Within r2SCAN, averaged at 300 K, the lutetium indium gallium oxide LuInGa2O6 in Pna2_1 is found to have an average hole effective mass of 10.18 m₀. chalcopyrite silver aluminum sulfide in I-42d was studied in r2SCAN, averaged at 300 K, where its average hole effective mass equals 2.22 m₀. the cesium silver palladium iodide Cs2AgPdI5 in Pmm2 was studied in r2SCAN+rVV10, averaged at 300 K, where its average hole effective mass equals 1.91 m₀. Y2GeI2 in P-3m1 was studied in r2SCAN+rVV10, averaged at 300 K, where its average hole effective mass equals 0.97 m₀. Tl2HgSnS4 in I-42m was studied in r2SCAN, averaged at 300 K, where its average hole effective mass equals 0.74 m₀. Within r2SCAN, averaged at 300 K, CLiN3Sn in R3m is found to have an average hole effective mass of 1.30 m₀. As2SSn in Pmn2_1 was studied in r2SCAN+rVV10, averaged at 300 K, where its average hole effective mass equals 0.25 m₀. Within r2SCAN, averaged at 300 K, the calcium cadmium oxide CaCdO2 in R-3m is found to have an average hole effective mass of 1.09 m₀. Within r2SCAN, averaged at 300 K, InO6Pb2Sb in R3 is found to have an average hole effective mass of 2.03 m₀. Within r2SCAN+rVV10, averaged at 300 K, the calcium magnesium antimonide CaMg2Sb2 in P-3m1 is found to have an average hole effective mass of 0.33 m₀. Cd2PSbSr in P2_1/m was studied in r2SCAN+rVV10, averaged at 300 K, where its average hole effective mass equals 0.22 m₀. the sodium niobium nitride NaNbN2 in P6_3/mmc was studied in r2SCAN+rVV10, averaged at 300 K, where its average hole effective mass equals 0.67 m₀. Within r2SCAN+D4, averaged at 300 K, Ac2CCl2 in R-3m is found to have an average hole effective mass of 2.10 m₀. scandium iodide in R-3 was studied in r2SCAN+rVV10, averaged at 300 K, where its average hole effective mass equals 1.14 m₀. Within r2SCAN+rVV10, averaged at 300 K, CrTeCl in P3m1 is found to have an average hole effective mass of 0.75 m₀. the lithium copper bromide LiCu5Br6 in P3m1 was studied in r2SCAN, averaged at 300 K, where its average hole effective mass equals 2.24 m₀.